DFT results

formula  space group  functional  result
B2 Cu1 O6 Pb2  P21/c  r2SCAN  rms displacement at 298 K (B, a) 0.095 Å; rms displacement at 298 K (B, b) 0.088 Å; rms displacement at 298 K (B, c) 0.093 Å; rms displacement at 298 K (O, a) 0.106 Å; rms displacement at 298 K (O, b) 0.098 Å; rms displacement at 298 K (O, c) 0.121 Å
ordered MnGa0.5Al0.5  Pmmm  r2SCAN  rms displacement at 298 K (Mn, a) 0.071 Å; rms displacement at 298 K (Mn, b) 0.078 Å; rms displacement at 298 K (Mn, c) 0.071 Å; rms displacement at 298 K (Ga, a) 0.075 Å; rms displacement at 298 K (Ga, b) 0.075 Å; rms displacement at 298 K (Ga, c) 0.073 Å
LaGeS3  P21/c  r2SCAN  rms displacement at 298 K (La, a) 0.107 Å; rms displacement at 298 K (La, b) 0.095 Å; rms displacement at 298 K (La, c) 0.104 Å; rms displacement at 298 K (Ge, a) 0.098 Å; rms displacement at 298 K (Ge, b) 0.097 Å; rms displacement at 298 K (Ge, c) 0.103 Å
strontium lanthanum niobium oxide Sr3LaNb3O12  R3  r2SCAN  rms displacement at 298 K (O, c) 0.104 Å; rms displacement at 298 K (O, perpendicular to c) 0.097 Å
zinc beryllium sulfide ZnBe2S3  Fdd2  r2SCAN  rms displacement at 298 K (S, a) 0.076 Å; rms displacement at 298 K (S, b) 0.075 Å; rms displacement at 298 K (S, c) 0.076 Å
cesium lutetium cadmium telluride CsLuCdTe3  Cmcm  r2SCAN+rVV10  rms displacement at 298 K (Cd, a) 0.127 Å; rms displacement at 298 K (Cd, b) 0.153 Å; rms displacement at 298 K (Cd, c) 0.115 Å; rms displacement at 298 K (Te, a) 0.115 Å; rms displacement at 298 K (Te, b) 0.124 Å; rms displacement at 298 K (Te, c) 0.112 Å
lithium lanthanum vanadium oxide LiLa2VO6  P-1  r2SCAN  rms displacement at 298 K (Li, a) 0.112 Å; rms displacement at 298 K (Li, b) 0.112 Å; rms displacement at 298 K (Li, c) 0.108 Å; rms displacement at 298 K (La, a) 0.073 Å; rms displacement at 298 K (La, b) 0.073 Å; rms displacement at 298 K (La, c) 0.073 Å
Ge1 In1 Se3  P-31m  r2SCAN+rVV10  rms displacement at 298 K (In, c) 0.154 Å; rms displacement at 298 K (In, perpendicular to c) 0.103 Å; rms displacement at 298 K (Ge, c) 0.126 Å; rms displacement at 298 K (Ge, perpendicular to c) 0.092 Å; rms displacement at 298 K (Se, c) 0.129 Å; rms displacement at 298 K (Se, perpendicular to c) 0.102 Å
Ag2 Ge1 K2 S4  Fddd  r2SCAN  rms displacement at 298 K (Ge, a) 0.112 Å; rms displacement at 298 K (Ge, b) 0.118 Å; rms displacement at 298 K (Ge, c) 0.119 Å; rms displacement at 298 K (S, a) 0.135 Å; rms displacement at 298 K (S, b) 0.137 Å; rms displacement at 298 K (S, c) 0.144 Å
potassium magnesium chloride K2Mg3Cl8  C2/m  r2SCAN+rVV10  rms displacement at 298 K (Cl, a) 0.143 Å; rms displacement at 298 K (Cl, b) 0.138 Å; rms displacement at 298 K (Cl, c) 0.138 Å
B1 Cu1 Hg2 Se4  I-4  r2SCAN  rms displacement at 298 K (Se, c) 0.114 Å; rms displacement at 298 K (Se, perpendicular to c) 0.104 Å
hocartite (Ag2FeSnS4)  -  r2SCAN  rms displacement at 298 K (Ag, c) 0.147 Å; rms displacement at 298 K (Ag, perpendicular to c) 0.191 Å; rms displacement at 298 K (Fe, c) 0.131 Å; rms displacement at 298 K (Fe, perpendicular to c) 0.113 Å; rms displacement at 298 K (Sn, c) 0.114 Å; rms displacement at 298 K (Sn, perpendicular to c) 0.109 Å
Ag1 Ba2 O6 Te1  I4/m  r2SCAN  rms displacement at 298 K (O, c) 0.120 Å; rms displacement at 298 K (O, perpendicular to c) 0.102 Å
NiAu2F8  P21/c  r2SCAN+U  rms displacement at 298 K (Ni, a) 0.089 Å; rms displacement at 298 K (Ni, b) 0.115 Å; rms displacement at 298 K (Ni, c) 0.092 Å; rms displacement at 298 K (Au, a) 0.095 Å; rms displacement at 298 K (Au, b) 0.107 Å; rms displacement at 298 K (Au, c) 0.096 Å
calcium silver arsenide CaAgAs  Pnma  r2SCAN  rms displacement at 298 K (Ca, a) 0.094 Å; rms displacement at 298 K (Ca, b) 0.097 Å; rms displacement at 298 K (Ca, c) 0.094 Å; rms displacement at 298 K (Ag, a) 0.135 Å; rms displacement at 298 K (Ag, b) 0.118 Å; rms displacement at 298 K (Ag, c) 0.106 Å
sodium uranium oxide Na2UO4  Pbam  r2SCAN  rms displacement at 298 K (O, a) 0.102 Å; rms displacement at 298 K (O, b) 0.107 Å; rms displacement at 298 K (O, c) 0.093 Å